{"formula": "the third transition state in the aqueous cleavage of the Ti-O bond of Ti(OSiH3)2(OH)-OSiH3 (a cluster model of a silicate of Ti) by HF", "case": "3 further explicit waters, etchant at 1 mol/L, a path on which the metal first binds the new group; at this point: Ti-O breaks", "xc": "B3LYP-D4/C-PCM", "interatomic distance r(Ti-O) for the bond to the departing group [Å]": 3.224, "modulus of the imaginary frequency ω_i [1/cm]": 49}
{"formula": "amorphous InGaO_x (In/Ga = 2/1)", "case": "O atom (bonded to 3 In and 1 Ga; 3.50 Å from the defect) at interstitial H (charge -1; as a hydroxyl; nearest metals In at 2.4 Å, Ga at 2.4 Å, In at 2.6 Å, In at 2.6 Å and In at 3.1 Å)", "xc": "HSE06 on r²SCAN geometries", "remark": "such values missed their lab check; a learned potential made the glass; metals trap two of the electrons, and in HSE06 such forms are almost never as stable as charge +1; includes a lasting rearrangement of the glass", "C_Q (e²qQ/h) of ¹⁷O [MHz]": 1.98}
{"formula": "transition state in the aqueous oxidation of the Si-Si bond of SiH3-SiH3 (a cluster model of silicon) by H2O2", "case": "1 further explicit water, etchant at 1 mol/L, one-step oxidation; at this point: 2 Si-O bonds form, Si-Si breaks and O-O breaks", "xc": "B3LYP-D4/C-PCM", "distance between the central Si and the leaving Si [Å]": 2.389, "modulus of the imaginary frequency ω_i [1/cm]": 256, "forming Si–O bond distance [Å]": 1.933, "forming bond–leaving group bond angle [degrees]": 78}
{"formula": "wurtzite CdS", "sg": "P63mc", "case": "Re on Cd's site", "xc": "r²SCAN+rVV10", "remark": "this charge state isn't settled", "net atomic charge of Re from Bader analysis, defect charge state 0 [e]": 0.94}
{"formula": "α-quartz SiO₂", "sg": "P3₂21, no. 154", "case": "Li–Zr defect pair (Liᵢ–Zr_Si), spin-polarized, total moment 0 μB at charge state +1 and 1 μB at charge state 0", "xc": "DD-r²SCAN + one-dimensional multiphonon theory with HSE06 coupling", "remark": "from an extrapolated curve; depends on where the coupling is taken; such values missed their lab check badly, and real capture can be far faster", "direct nonradiative multiphonon electron capture cross section at room temperature, initial charge state +1 [cm²]": 1.7e-16}
{"formula": "Al(N(CH3)2)2(dmap) adsorbed on Al-terminated Ni2Al3(10-11)", "case": "dmap: 1-dimethylamino-2-propoxide", "xc": "r²SCAN+rVV10//rev-vdW-DF2", "remark": "the same calculation in rev-vdW-DF2 missed its lab check on binding energies", "G_ads (harmonic), 10 Pa, 200 °C [eV]": -1.53, "G_ads (harmonic), 10 Pa, 300 °C [eV]": -1.19, "G_ads (harmonic), 10 Pa, 400 °C [eV]": -0.86}
{"formula": "hexagonal La₂O₃", "sg": "P3̄m1, no. 164", "case": "La-site Zr (ZrLa), charge -1, atom: O with 1 Zr at 2.13 Å and 4 La at 2.74 to 2.75 Å, 2.1 Å from the defect", "xc": "r²SCAN", "net Bader charge on O in the ground state [e]": -1.43, "change in O Bader charge relative to the perfect crystal [e]": 0.01}
{"formula": "diamond cubic Si", "sg": "Fd-3m", "case": "Te on Si's site next to Te on Si's site, charge +1, spin 1/2, about C3v symmetry, nucleus: Te with 3 Si at 2.57 Å, part of the defect, 4.18 Å from the atom with the most spin", "xc": "r²SCAN on HSE06 geometries", "remark": "probably depends on the cell's size; the isotropic part lacks core polarization; in a test radical the isotropic part was over 25% off the all-electron value", "A_iso(¹²⁵Te) [MHz]": -217, "anisotropic ¹²⁵Te hyperfine constant b (A∥ = a + 2b) [MHz]": -10.9}
{"formula": "NiAl", "sg": "Pm3̄m, no. 221", "case": "I bound to the Al vacancy, I coordination: 8 Ni + 6 Al", "xc": "r²SCAN+rVV10 on rescaled r²SCAN geometries", "remark": "not checked against measurements; the lowest interstitial has a host atom off its site, which may take a high barrier to reach; the small cell strains the interstitial, raising its energy; the lone vacancy reconstructs, with one Ni atom moved from its own site to a site of Al", "vacancy trapping energy of interstitial iodine neglecting zero-point energy (positive when trapping is favorable) [eV]": 7.13, "E_b(I–vacancy) for interstitial I (positive = bound, incl. r²SCAN ZPE) [eV]": 7.13}
{"formula": "HfO₂", "sg": "Pca2₁, no. 29", "case": "Ta–La defect pair (TaHf–LaHf), charge +1, spin 1/2, about C1 symmetry, nucleus: La with 8 O at 2.29 to 2.91 Å, part of the defect, 2.31 Å from the atom with the most spin", "xc": "DD-PBE0 on HSE06 geometries", "remark": "a lower, rearranged state exists; the electron may be partly the host's own; the isotropic part lacks core polarization", "A_iso(¹³⁹La) [MHz]": 125, "anisotropic HF constant b of ¹³⁹La (defined by A∥ = a + 2b) [MHz]": 47.3}
{"formula": "the reaction HCOOH* → COOH* + H* on Ru(10-15) precovered with 1.2 dmpd per nm²", "case": "1.69 nm² cell, dmpd: 2,4-dimethylpentadienyl", "xc": "RPBE//rev-vdW-DF2", "remark": "the clean surface was searched harder than the layer; the clean surface's cell may differ in width; the clean surface's value is doubtful", "E_TS(covered) − E_TS(clean), both relative to the gas phase [eV]": 0.17}
{"formula": "GaN", "sg": "F4̄3m, no. 216", "case": "pure shear stress on the (111) plane in the [112̄] direction", "xc": "r²SCAN", "d_min(Ga–N) at peak stress (neighbor pairs of the unstrained lattice) [Å]": 1.94, "largest separation of initially neighbouring gallium and nitrogen atoms at the highest stress reached [Å]": 2.04}
{"formula": "CH₃CH₂I* dissociation to CH₃CHI* + H* on I/Mo(110) with 5.3 I atoms/nm²", "case": "periodic surface cell of 1.12 square nanometres", "xc": "optB88-vdW//rev-vdW-DF2", "remark": "not checked against measurements; the layer rearranges into a higher form than its reference, and a lower one may exist", "reaction energy for separately adsorbed reactants and products [eV]": 0.54}
{"formula": "Ru(dmbd)(CO)3 adsorbed on Al/Ru-terminated RuAl(110)", "case": "dmbd: 2,3-dimethylbutadiene", "xc": "rev-vdW-DF2", "remark": "some starts fell apart, so it may be short-lived", "d(C–H) in the adsorbate [Å]": 1.17, "r_max(Ru–C), adsorbate-internal bonds [Å]": 2.42, "max. C-C bond length (adsorbate) [Å]": 1.52, "r_max(C–O), adsorbate-internal bonds [Å]": 1.25}
{"formula": "reaction [Cr(H₂O)₆]³⁺ + C₂H₇NO ⇌ [Cr(C₂H₈NO)(OH)(H₂O)₄]³⁺ + H₂O in aqueous solution", "case": "ligand, in any protonation state: ethanolamine", "xc": "PBE0-D3(BJ)/SMD//B3LYP-D4 with 12 explicit outer waters", "remark": "the same calculation in ωB97M-V/SMD missed its lab check; the method's mean absolute error on like measurements is 3.3 log units", "common logarithm of the equilibrium binding constant at 25 °C": 2.9}
{"formula": "amorphous In-Ga-Zn oxide (In:Ga:Zn = 3:1:2)", "case": "O atom (neighbours Zn at 1.87 Å (which has 4 O), Zn at 1.93 Å (4 O), Zn at 1.93 Å (4 O), In at 2.29 Å (4 O); 2.53 Å from the defect) at an O vacancy with one H 2.8 Å away (charge -1; as H on metal; the missing O was bonded to 1 In, 1 Ga and 2 Zn; the metals nearest to the vacant site are Ga at 1.5 Å, In at 1.8 Å, Zn at 2.7 Å, Zn at 2.9 Å and Zn at 3.0 Å)", "xc": "LAK on r²SCAN geometries", "remark": "such values missed their lab check; a learned potential made the glass; it may ionize in a larger cell; metals trap two of the electrons, and in HSE06 such forms are almost never as stable as charge +1", "C_Q (e²qQ/h) of ¹⁷O [MHz]": 1.69, "asymmetry parameter of the nuclear quadrupole interaction": 0.49}
{"formula": "free-standing 6-cation-layer (100) slab of body-centred tetragonal P42/mnm ZnO", "case": "Miller indices referred to a 5.5 × 5.5 × 3.3 Å cell, 2×1 surface cell, 4 H₂O adsorbed per 36 Å² cell on each surface", "xc": "one-shot HSE06 on r²SCAN+rVV10 orbitals and geometries", "remark": "not checked against measurements; some molecules are loosely bound and turn easily; sensitive to the arrangement of H; the k-mesh can miss a band edge", "IP (average of both sides) [eV]": 7.00, "electron affinity averaged over both surfaces [eV]": 4.06, "calculated band-gap energy (counting any surface states) [eV]": 2.9}
{"formula": "an intermediate of the gas-phase insertion TiI4 + GeH2 → Ti(GeH2I)I3", "case": "singlet, with both the old and the new bonds", "xc": "ωB97M-V//ωB97X-D3(BJ)", "remark": "not checked against measurements", "H − H(separated reactants) at 298 K [kJ/mol]": -125.6}
{"formula": "cyclo[CH₂CH₂CH₂CH₂CH₂]* on Si/Ti-terminated C54-type TiSi₂ (131) (cell axes a < b < c)", "xc": "r²SCAN+rVV10//rev-vdW-DF2", "remark": "the same calculation in rev-vdW-DF2 missed its lab check", "adsorption energy E_ads (negative = bound) [eV]": -0.85, "ΔE_form (ref. CH₄(g) and H₂(g)) [eV]": 3.07}
{"formula": "C", "sg": "Fd3̄m, no. 227", "case": "Sn–vacancy pair (VC–SnC), charge +1, spin 1/2, about C2h symmetry, nucleus: C with 4 C at 1.51 to 1.55 Å, 1.51 Å from the atom with the most spin, mean of 2 alike", "xc": "HSE06", "smallest-magnitude principal value of the ¹³C hyperfine tensor [MHz]": -7.42, "middle principal component of the carbon-13 HFC tensor (ordered by magnitude) [MHz]": -9.28, "largest-magnitude principal component of the carbon-13 HFC tensor [MHz]": -10.1, "core contribution to A_iso(¹³C) [MHz]": 0.56}
{"formula": "gaseous AlMe(iPr)", "case": "name: isopropyl(methyl)aluminium", "xc": "binary-encounter-Bethe (BEB) theory on G0W0 levels//ωB97X-D3(BJ)", "remark": "not checked against measurements", "σ_ion (total, electron impact, 8 eV) [Å²]": 0.181, "σ_ion (total, electron impact, 10 eV) [Å²]": 0.709, "σ_ion (total, electron impact, 12 eV) [Å²]": 1.41, "σ_ion (total, electron impact, 15 eV) [Å²]": 3.35, "σ_ion (total, electron impact, 20 eV) [Å²]": 7.24, "σ_ion (total, electron impact, 30 eV) [Å²]": 12.4}
{"formula": "In₂O₃(111) (bixbyite, clean surface)", "case": "I atom (in H2ISi; bonded to Si) of reacted SiH2I2 (split into H2ISi (on O) and I (on In)), 0.56 nm⁻² coverage", "xc": "r²SCAN ΔSCF on r²SCAN+rVV10 geometries", "remark": "its lab check passed, but had no case like this; other products may be lower", "I 3d5/2 core-level binding energy (CLBE, from the surface's pre-adsorption vacuum level, aligned to one measured peak) [eV]": 626.17}
{"formula": "diffusion of the pair of substitutional Mn and a vacancy on Si sites in bulk fluorite NiSi2", "xc": "RPBE", "remark": "not checked against measurements", "diffusion barrier [eV]": 1.23}
{"formula": "amorphous GaZnO_x (Ga/Zn = 5/1)", "case": "O atom (bonded to 3 Ga at 1.82 to 1.97 Å), quenched sample no. 4, free of defects", "xc": "LAK on r²SCAN geometries", "remark": "such values missed their lab check; a learned potential made the glass", "C_Q (e²qQ/h) of ¹⁷O [MHz]": 4.46}
{"formula": "amorphous InZnO_x (In/Zn = 1/2)", "case": "O atom (bonded to 1 In and 3 Zn; 3.26 Å from the defect) at an O vacancy (charge 0; the missing O was bonded to 2 In and 1 Zn; nearest metals Zn at 1.6 Å, In at 1.7 Å, In at 1.8 Å, In at 3.3 Å and Zn at 3.6 Å)", "xc": "HSE06 on r²SCAN geometries", "remark": "such values missed their lab check; a learned potential made the glass", "C_Q (e²qQ/h) of ¹⁷O [MHz]": -3.10}
{"formula": "fluorinated rutile TiO2(110), with 5.2 terminal F and 5.2 bridging F per nm²", "case": "band of the Ti-F stretch of F bonded to Ti (one mode per cell), slab model with a cell area of 1.1 nm²", "xc": "r²SCAN+rVV10", "remark": "one of several forms of this termination", "average interatomic distance in the bonds that stretch [Å]": 1.754, "Cartesian interatomic force constant along the bond [eV/Å²]": 23.6}
{"formula": "gaseous WI5", "case": "name: tungsten pentaiodide", "xc": "G0W0@ωB97X-D3(BJ)//ωB97X-D3(BJ)", "remark": "not checked against measurements", "electron binding energy of occupied level 7, numbered downward from the highest with degenerate levels taken together [eV]": 10.9, "electron binding energy of occupied level 8, numbered downward from the highest with degenerate levels taken together [eV]": 11.2, "electron binding energy of occupied level 9, numbered downward from the highest with degenerate levels taken together [eV]": 11.7, "electron binding energy of occupied level 10, numbered downward from the highest with degenerate levels taken together [eV]": 11.7, "electron binding energy of occupied level 11, numbered downward from the highest with degenerate levels taken together [eV]": 11.8, "electron binding energy of occupied level 12, numbered downward from the highest with degenerate levels taken together [eV]": 11.8}
{"formula": "h-BN", "sg": "P63/mmc", "case": "B on N's site, net spin 1 μB at charge -1 and 0 μB at charge -2", "xc": "HISS + one-dimensional multiphonon theory with HSE06 coupling", "remark": "one vibration describes it poorly; the repulsion is overstated; such values missed their lab check badly, and real capture can be far faster", "direct nonradiative multiphonon electron capture cross section at room temperature, initial charge state -1 [cm²]": 2.1e-19}
{"formula": "gas-phase reaction MoO₂(acac)2 + NH₃ ⟶ Mo(NH₂O)(acac)2(OH), an addition", "case": "acac: acetylacetonate", "xc": "ωB97X-D3(BJ)", "molar reaction entropy Δ_rS at T = 298 K and p = 1 bar [J/(mol K)]": -137.8, "change in zero-point energy on reaction [kJ/mol]": 12.3}
{"formula": "threefold-coordinated Ge with two Si and one Ge neighbours and an unpaired dangling bond, near SiO₂ on relaxed Si₀.₂₅Ge₀.₇₅(001)", "case": "0.9 Å into the Si0.25Ge0.75 from interface 1, total charge 0, reaction: Ge-H + H2O → Ge-OH + H2", "xc": "HSE06", "remark": "one path at one site in one model; the reactants have a lower arrangement; the products have a lower arrangement; not checked against measurements", "reaction energy [eV]": 0.90}
{"formula": "amorphous InGaZnO4 with 6.9 OH per nm²", "case": "gain peak (mostly the Si-H stretch of SiH2 bonded to two O; the higher in wavenumber of 2 such) in the infrared difference spectrum (after less before, reacting groups only, field normal to the surface, 20 cm-1 line width) of the step O-H* + O-SiH2(NEt2)* → (O)2SiH2* + HNEt2 (earlier: SiH2(NEt2)2 binds at O-H and loses NEt2 as HNEt2), 1.2 nm² cell", "xc": "r²SCAN+rVV10", "remark": "not checked against measurements; one small patch, and a learned potential made the glass; the product may have lower forms", "per-cell gain in infrared absorption intensity, given as that of one equally tall line [km/mol]": 110}
{"formula": "β-Si₃N₄(0001) covered with NH₂ (6.0 nm⁻²) and NH (6.0 nm⁻²)", "case": "band of the antisymmetric N-H stretch of NH2 bonded to Mo (mixed with the antisymmetric N-H stretch of weakly hydrogen-bonded NH2 bonded to Si; one mode per cell) at the reacting site after the step N-MoF5* + NH3 → N-MoF4(NH2)* + HF (earlier: MoF6 binds at N-H and loses F as HF; one surface proton had also moved), slab model with a cell area of 1.5 nm²", "xc": "rev-vdW-DF2", "remark": "the product may have lower forms", "average interatomic distance in the bonds that stretch [Å]": 1.021}